According to HSE06 at r2SCAN's lattice, C<sub>O</sub>-La<sub>Hf</sub> in monoclinic hafnium oxide (C1-symmetric defect at the 4-fold O site, q = -1) has a bond length C-O (at the defect) of 1.551 Å. At the r2SCAN+rVV10 level, the band of the rock of CH3 bonded to Si (mixed with the antisymmetric Si-C stretch of CH3 bonded to Si; the 2nd highest in wavenumber of 3 such; 2 modes per cell) at the reacting site before the step O-SiMe3* + ZrCp(NMe2)3 → O-Zr(C5H5)(NMe2)2* + SiMe3(NMe2) (earlier: SiMe3(NMe2) binds at O-H and loses NMe2 as HNMe2) on α-cristobalite SiO2(101) with 4.9 single silanols per nm² (1.6 nm² cell) shows a share of the named motion in the band of 58 %. At the optB88-vdW//rev-vdW-DF2 level, the loss of one H atom from adsorbed NH<sub>3</sub> to the Ru(0001) surface, leaving NH<sub>2</sub>* and H*, at a CO precoverage of 9.8 per nm² (in-plane cell area 1.02 nm²) (remark: not checked against measurements) shows a reaction energy (each species adsorbed separately) of 0.50 eV. At the HISS level, Sn<sub>Ga</sub>-Zn<sub>Ga</sub> in IGZO (P2/m) (ordered-cation model, N↑ − N↓ equivalent to 1 μB at q = +1 and 0 μB at q = 0) (remark: from an extrapolated curve; such barriers missed their lab check, and real ones can be far lower) shows a Marcus capture barrier (electron capture at charge +1) of 0.86 eV, a classical capture barrier from the configuration-coordinate curves (hole capture at charge 0) of 0.05 eV and a Marcus capture barrier (hole capture at charge 0) of 0.06 eV. According to r2SCAN+rVV10, a Ta atom (in C16H41N4Ta; bonded to 4 N, and to O of the surface) of reacted Ta(NtBu)(NEt2)3 (turned into C16H41N4Ta (with H2 from the slab, on O)) on amorphous Al<sub>2</sub>O<sub>3</sub> surface at a coverage of 7.2 OH per nm² (adsorption density 0.45 nm⁻²) (remark: one small patch, and a learned potential made the glass; the surface is metastable, as it has a lower form; other products may be lower) has a shortest bond length Ta-N of 1.80 Å, a longest bond length Ta-N of 2.32 Å, a bond length Ta-O (to the surface) of 1.97 Å and a height above the adsorbate-free surface's top heavy atom of 1.6 Å.